{"formula": "TiNb15", "sg": "Pm-3m", "case": "+1.6% biaxial strain in the (110) plane", "xc": "DFT-r2SCAN", "volume [Å³ per atom]": 18}